Computed values

| Crystal | Symmetry | Case | Functional | Remark | Result |
|---|---|---|---|---|---|
| Hf₂SSeTe₂ | Imm2, No. 44 | - | vdW-DF3-opt1 | - | E_f -0.98 eV/atom |
| In₂Al₅Sb₄As₃ | R3m, No. 160 | P = 3 GPa | r2SCAN+D4 | - | V/N 26.6 Å³/atom |
| LiBaBO₃ | C2/m, No. 12 | - | RPA@r2SCAN | - | E_f -2.79 eV/atom |
| BiIn₂SbTe₆ | Pm, No. 6 | +3% (001) biaxial strain, out-of-plane dimension fixed | r2SCAN+D3(BJ) | without LO-TO splitting | highest Γ-point phonon frequency 152 cm^-1 |